Simulation summary

Within EAM (force field), the (100) face of TiMoCu [P4/nmm, No. 129] (film 6.2 angstroms in thickness) is found to have a surface energy of 1.95 J/m².

The (0001) face of Nb5Mo4 [P-3m1, No. 164] (film 8.3 angstroms in thickness) was studied in PET-MAD-S 1.6 (machine-learned potential), where its surface energy equals 2.73 J/m².

Within HSE06, the (100) face of ordered CdS0.6Te0.4 [Imm2, No. 44] (film 8.6 angstroms in thickness) is found to have a surface energy of 0.27 J/m².

Within AM05, the (100) surface of Na2LiPSe4 [I-4] (14.2 Å film) (remark: doubtful: it includes the strain energy of another functional's geometry) is found to have a surface energy of 0.20 J/m².

The (010) face of CdZn2Te3 [Imm2, No. 44] (film 6.6 angstroms in thickness) was studied in GGA-PBEsol, where its surface energy equals 0.33 J/m².

Within r²SCAN, the (100) face of Rh5Pt2 [I4/mmm, No. 139] (film 4.0 angstroms in thickness) is found to have a surface energy of 2.45 J/m².

The (101) face of Ba5O4 [I4/m, No. 87] (film 9.3 angstroms in thickness) was studied in r2SCAN+D3(BJ), where its surface energy equals 0.46 J/m².

The (110) face of AcOH [F-43m, No. 216] (film 6.2 angstroms in thickness) was studied in HSE06, where its surface energy equals 0.73 J/m².

Within PET-OMat-S (machine-learned potential), the (100) surface of NbSiC2 [Pmn21] (6.3 Å film) is found to have a surface energy of 1.90 J/m².

Within EAM (force field), the (11-20) face of CoPt2Cu [R3m, No. 160] (film 5.3 angstroms in thickness) is found to have a surface energy of 2.37 J/m².

Within GGA-PBEsol, the (101) surface of WNi3Zn2 [P4/mmm] (12.9 Å film) is found to have a surface energy of 2.48 J/m².

Within GGA-PBEsol, the (010) face of CaYRhGa [Amm2, No. 38] (film 8.1 angstroms in thickness) is found to have a surface energy of 1.00 J/m².

The (001) face of IrPt8 [I4/mmm, No. 139] (film 7.8 angstroms in thickness) was studied in optPBE-vdW (remark: doubtful: it includes the strain energy of another functional's geometry), where its surface energy equals 1.98 J/m².

Within optB88-vdW, the (100) face of SnHg3S4 [I-42m, No. 121] (film 6.0 angstroms in thickness) (remark: doubtful: it includes the strain energy of another functional's geometry) is found to have a surface energy of 0.60 J/m².

Within r²SCAN, the (110) face of SrZrPt2 [P4/mmm, No. 123] (film 9.6 angstroms in thickness) is found to have a surface energy of 0.92 J/m².

The (100) face of Li2SnO3 [Cmc21, No. 36] (film 10.1 angstroms in thickness) was studied in LDA (remark: doubtful: it includes the strain energy of another functional's geometry), where its surface energy equals 0.70 J/m².

The (100) face of Ag2GeO3 [Cmc21, No. 36] (film 4.8 angstroms in thickness) was studied in HSE06, where its surface energy equals 0.31 J/m².

The (100) face of Ni4Al [Imma, No. 74] (film 7.6 angstroms in thickness) was studied in r²SCAN (remark: doubtful), where its surface energy equals 2.24 J/m².

Within r2SCAN+rVV10, the (311) surface of TaW [Fd-3m] (7.7 Å film) is found to have a surface energy of 3.91 J/m².

The (010) face of Hf3NbCN2 [Imm2, No. 44] (film 9.0 angstroms in thickness) was studied in r²SCAN, where its surface energy equals 1.60 J/m².

Within vdW-DF3-opt1, the (010) face of YNbN2 [Pnma, No. 62] (film 4.9 angstroms in thickness) (remark: doubtful: it includes the strain energy of another functional's geometry) is found to have a surface energy of 2.33 J/m².

The (100) face of Y2HfRh2 [P4/mbm, No. 127] (film 13.9 angstroms in thickness) was studied in r²SCAN, where its surface energy equals 1.84 J/m².

Within vdW-DF-C09, the (100) face of ordered Hg0.5Zn0.5Te [Pna21, No. 33] (film 7.7 angstroms in thickness) (remark: doubtful: it includes the strain energy of another functional's geometry) is found to have a surface energy of 0.33 J/m².

The (100) face of Li2RaSnSe4 [I-42m, No. 121] (film 3.6 angstroms in thickness) was studied in PET-MAD-S 1.6 (machine-learned potential), where its surface energy equals 0.39 J/m².